Simulation summary

When the (100) surface of BaLu2O4 (space group Fd-3m) (ending in half a plane of Ba over 2 O, from the bulk band edges) is calculated with r2SCAN, the VBM depth below vacuum is 4.29 eV. We ran r2SCAN on a (10-11) slab of La7Pd3 intermetallic (space group No. 186) (terminated by La (out of 3 La), with LaPd2 beneath) and found that its electron work function is 2.62 eV.